First-principles data

We ran r2SCAN on Cr4RuIr (space group F-43m) and found that its plasma frequency is 4.58 eV, its rms Fermi velocity is 3.64 ×10⁵ m/s and its resistivity times mean free path is 10.1 ×10⁻¹⁶ Ω m². When Zr₂TaNbGe₂ (space group No. 71) is calculated with r2SCAN, the plasma frequency is 4.36 eV, the rms Fermi velocity is 5.63 ×10⁵ m/s, the resistivity times mean free path is 15.5 ×10⁻¹⁶ Ω m², the lowest plasma frequency is 3.48 eV, the highest plasma frequency is 4.77 eV and the resistivity times mean free path along best axis is 13.7 ×10⁻¹⁶ Ω m². We ran r²SCAN+rVV10 on BaGaBi₂ (space group No. 15) and found that its plasma frequency is 3.31 eV, its rms Fermi velocity is 5.72 ×10⁵ m/s, its resistivity times mean free path is 27.3 ×10⁻¹⁶ Ω m², its lowest plasma frequency is 2.33 eV, its highest plasma frequency is 4.39 eV and its resistivity times mean free path along best axis is 16.7 ×10⁻¹⁶ Ω m². When Ni₁₂Pt₂Si₇ (space group No. 174) is calculated with r2SCAN, the plasma frequency is 4.17 eV, the rms Fermi velocity is 4.46 ×10⁵ m/s, the resistivity times mean free path is 13.4 ×10⁻¹⁶ Ω m², the lowest plasma frequency is 3.79 eV, the highest plasma frequency is 4.84 eV and the resistivity times mean free path along best axis is 8.62 ×10⁻¹⁶ Ω m². We ran r2SCAN on Y5IrPd4 (space group P4/mmm) and found that its plasma frequency is 5.56 eV, its rms Fermi velocity is 6.74 ×10⁵ m/s, its resistivity times mean free path is 11.1 ×10⁻¹⁶ Ω m², its lowest plasma frequency is 5.20 eV, its highest plasma frequency is 5.74 eV and its resistivity times mean free path along best axis is 10.1 ×10⁻¹⁶ Ω m². We ran r2SCAN on YPdAgAu (space group F-43m) and found that its plasma frequency is 6.01 eV, its rms Fermi velocity is 8.50 ×10⁵ m/s and its resistivity times mean free path is 11.7 ×10⁻¹⁶ Ω m². We ran r2SCAN on Pd5AuIn3 (space group P63/mcm) and found that its plasma frequency is 5.10 eV, its rms Fermi velocity is 7.10 ×10⁵ m/s, its resistivity times mean free path is 14.2 ×10⁻¹⁶ Ω m², its lowest plasma frequency is 4.99 eV, its highest plasma frequency is 5.16 eV and its resistivity times mean free path along best axis is 14.0 ×10⁻¹⁶ Ω m². When Ba₈RhPt₂In (space group No. 10) is calculated with r2SCAN, the plasma frequency is 1.62 eV, the rms Fermi velocity is 2.74 ×10⁵ m/s, the resistivity times mean free path is 53.3 ×10⁻¹⁶ Ω m², the lowest plasma frequency is 1.46 eV, the highest plasma frequency is 1.83 eV and the resistivity times mean free path along best axis is 41.3 ×10⁻¹⁶ Ω m². We ran r2SCAN on Rb₃NaZn₂F₉ (space group No. 164) and found that its plasma frequency is 0.76 eV, its rms Fermi velocity is 1.25 ×10⁵ m/s, its resistivity times mean free path is 114 ×10⁻¹⁶ Ω m², its lowest plasma frequency is 0.41 eV, its highest plasma frequency is 0.88 eV and its resistivity times mean free path along best axis is 86.3 ×10⁻¹⁶ Ω m². When Sr2CoGe2 (space group C2/m) is calculated with r2SCAN, the plasma frequency is 1.38 eV, the rms Fermi velocity is 2.47 ×10⁵ m/s, the resistivity times mean free path is 67.4 ×10⁻¹⁶ Ω m², the lowest plasma frequency is 1.21 eV, the highest plasma frequency is 1.65 eV and the resistivity times mean free path along best axis is 49.7 ×10⁻¹⁶ Ω m². When WPd8 (space group I4/mmm) is calculated with r2SCAN, the plasma frequency is 4.48 eV, the rms Fermi velocity is 4.16 ×10⁵ m/s, the resistivity times mean free path is 11.8 ×10⁻¹⁶ Ω m², the lowest plasma frequency is 4.29 eV, the highest plasma frequency is 4.58 eV and the resistivity times mean free path along best axis is 11.7 ×10⁻¹⁶ Ω m². We ran r2SCAN on Sc₄GeSe₃ (space group No. 65) and found that its plasma frequency is 4.07 eV, its rms Fermi velocity is 5.61 ×10⁵ m/s, its resistivity times mean free path is 17.4 ×10⁻¹⁶ Ω m², its lowest plasma frequency is 4.01 eV, its highest plasma frequency is 4.13 eV and its resistivity times mean free path along best axis is 17.3 ×10⁻¹⁶ Ω m². We ran r²SCAN+U on Ni₄Pd₂O₉ (space group No. 165) and found that its plasma frequency is 1.02 eV, its rms Fermi velocity is 1.38 ×10⁵ m/s, its resistivity times mean free path is 69.1 ×10⁻¹⁶ Ω m², its lowest plasma frequency is 1.01 eV, its highest plasma frequency is 1.02 eV and its resistivity times mean free path along best axis is 67.7 ×10⁻¹⁶ Ω m². When V6AuAs (space group Pm-3) is calculated with r2SCAN, the plasma frequency is 1.36 eV, the rms Fermi velocity is 1.50 ×10⁵ m/s and the resistivity times mean free path is 42.0 ×10⁻¹⁶ Ω m². When Ca₂Rh₄InGa₃ (space group No. 115) is calculated with r2SCAN, the plasma frequency is 3.62 eV, the rms Fermi velocity is 5.16 ×10⁵ m/s, the resistivity times mean free path is 20.2 ×10⁻¹⁶ Ω m², the lowest plasma frequency is 2.73 eV, the highest plasma frequency is 3.98 eV and the resistivity times mean free path along best axis is 16.9 ×10⁻¹⁶ Ω m². When Y₂ScIn (space group No. 44) is calculated with r2SCAN, the plasma frequency is 2.97 eV, the rms Fermi velocity is 3.13 ×10⁵ m/s, the resistivity times mean free path is 18.6 ×10⁻¹⁶ Ω m², the lowest plasma frequency is 2.52 eV, the highest plasma frequency is 3.39 eV and the resistivity times mean free path along best axis is 15.7 ×10⁻¹⁶ Ω m². We ran r2SCAN on Zn₄Ga₉Al₁₁ (space group No. 65) and found that its plasma frequency is 7.78 eV, its rms Fermi velocity is 10.6 ×10⁵ m/s, its resistivity times mean free path is 9.21 ×10⁻¹⁶ Ω m², its lowest plasma frequency is 7.04 eV, its highest plasma frequency is 8.81 eV and its resistivity times mean free path along best axis is 7.43 ×10⁻¹⁶ Ω m². We ran r2SCAN on YCu3 (space group Pmmn) and found that its plasma frequency is 4.87 eV, its rms Fermi velocity is 4.87 ×10⁵ m/s, its resistivity times mean free path is 11.6 ×10⁻¹⁶ Ω m², its lowest plasma frequency is 3.53 eV, its highest plasma frequency is 5.74 eV and its resistivity times mean free path along best axis is 8.74 ×10⁻¹⁶ Ω m². When Sc5AgAl4 (space group P4/mmm) is calculated with r2SCAN, the plasma frequency is 2.89 eV, the rms Fermi velocity is 3.06 ×10⁵ m/s, the resistivity times mean free path is 22.2 ×10⁻¹⁶ Ω m², the lowest plasma frequency is 1.78 eV, the highest plasma frequency is 3.31 eV and the resistivity times mean free path along best axis is 16.7 ×10⁻¹⁶ Ω m². We ran r2SCAN on Pd₄Zn₅Al (space group No. 12) and found that its plasma frequency is 6.95 eV, its rms Fermi velocity is 9.68 ×10⁵ m/s, its resistivity times mean free path is 10.3 ×10⁻¹⁶ Ω m², its lowest plasma frequency is 6.00 eV, its highest plasma frequency is 7.46 eV and its resistivity times mean free path along best axis is 8.75 ×10⁻¹⁶ Ω m². We ran r2SCAN on PtCuAu2 (space group P4mm) and found that its plasma frequency is 6.90 eV, its rms Fermi velocity is 9.13 ×10⁵ m/s, its resistivity times mean free path is 9.69 ×10⁻¹⁶ Ω m², its lowest plasma frequency is 6.74 eV, its highest plasma frequency is 6.98 eV and its resistivity times mean free path along best axis is 9.05 ×10⁻¹⁶ Ω m². When ScPt₆Cu₅ (space group No. 10) is calculated with r2SCAN, the plasma frequency is 5.02 eV, the rms Fermi velocity is 6.08 ×10⁵ m/s, the resistivity times mean free path is 12.5 ×10⁻¹⁶ Ω m², the lowest plasma frequency is 4.45 eV, the highest plasma frequency is 5.56 eV and the resistivity times mean free path along best axis is 10.0 ×10⁻¹⁶ Ω m². We ran r²SCAN+rVV10 on La₄SbTeSe₂ (space group No. 74) and found that its plasma frequency is 2.94 eV, its rms Fermi velocity is 4.55 ×10⁵ m/s, its resistivity times mean free path is 27.9 ×10⁻¹⁶ Ω m², its lowest plasma frequency is 2.75 eV, its highest plasma frequency is 3.17 eV and its resistivity times mean free path along best axis is 24.0 ×10⁻¹⁶ Ω m². We ran r2SCAN on La₂ZnP₄ (space group No. 115) and found that its plasma frequency is 4.41 eV, its rms Fermi velocity is 8.70 ×10⁵ m/s, its resistivity times mean free path is 26.4 ×10⁻¹⁶ Ω m², its lowest plasma frequency is 0.56 eV, its highest plasma frequency is 5.38 eV and its resistivity times mean free path along best axis is 17.7 ×10⁻¹⁶ Ω m². When NiRh₂Sn₄ (space group No. 166) is calculated with r2SCAN, the plasma frequency is 5.32 eV, the rms Fermi velocity is 7.12 ×10⁵ m/s, the resistivity times mean free path is 13.3 ×10⁻¹⁶ Ω m², the lowest plasma frequency is 3.29 eV, the highest plasma frequency is 6.08 eV and the resistivity times mean free path along best axis is 10.2 ×10⁻¹⁶ Ω m². We ran r²SCAN+rVV10 on Sr₂InN (space group No. 63) and found that its plasma frequency is 2.51 eV, its rms Fermi velocity is 3.99 ×10⁵ m/s, its resistivity times mean free path is 34.4 ×10⁻¹⁶ Ω m², its lowest plasma frequency is 0.81 eV, its highest plasma frequency is 3.58 eV and its resistivity times mean free path along best axis is 18.3 ×10⁻¹⁶ Ω m². We ran r2SCAN on Ti₃NbB₄ (space group No. 38) and found that its plasma frequency is 4.45 eV, its rms Fermi velocity is 4.31 ×10⁵ m/s, its resistivity times mean free path is 11.0 ×10⁻¹⁶ Ω m², its lowest plasma frequency is 3.43 eV, its highest plasma frequency is 5.92 eV and its resistivity times mean free path along best axis is 6.24 ×10⁻¹⁶ Ω m². We ran r2SCAN on Sr₃Ag₃Zn₂ (space group No. 63) and found that its plasma frequency is 3.31 eV, its rms Fermi velocity is 4.41 ×10⁵ m/s, its resistivity times mean free path is 21.5 ×10⁻¹⁶ Ω m², its lowest plasma frequency is 2.52 eV, its highest plasma frequency is 3.87 eV and its resistivity times mean free path along best axis is 16.3 ×10⁻¹⁶ Ω m². When CoNiIrGa (space group F-43m) is calculated with r2SCAN, the plasma frequency is 5.11 eV, the rms Fermi velocity is 4.97 ×10⁵ m/s, the resistivity times mean free path is 12.6 ×10⁻¹⁶ Ω m² and the spin polarisation of current is 84 %. We ran r2SCAN on Ti4Pt2In5 (space group P2/m) and found that its plasma frequency is 2.22 eV, its rms Fermi velocity is 3.30 ×10⁵ m/s, its resistivity times mean free path is 36.0 ×10⁻¹⁶ Ω m², its lowest plasma frequency is 1.59 eV, its highest plasma frequency is 3.05 eV and its resistivity times mean free path along best axis is 22.2 ×10⁻¹⁶ Ω m². When RhPdPt (space group Pmmn) is calculated with r2SCAN, the plasma frequency is 6.26 eV, the rms Fermi velocity is 3.75 ×10⁵ m/s, the resistivity times mean free path is 5.53 ×10⁻¹⁶ Ω m², the lowest plasma frequency is 5.58 eV, the highest plasma frequency is 6.60 eV and the resistivity times mean free path along best axis is 4.93 ×10⁻¹⁶ Ω m². When Sc₃Mg₃In₂ (space group No. 47) is calculated with r2SCAN, the plasma frequency is 3.64 eV, the rms Fermi velocity is 4.22 ×10⁵ m/s, the resistivity times mean free path is 17.3 ×10⁻¹⁶ Ω m², the lowest plasma frequency is 3.32 eV, the highest plasma frequency is 3.91 eV and the resistivity times mean free path along best axis is 14.4 ×10⁻¹⁶ Ω m².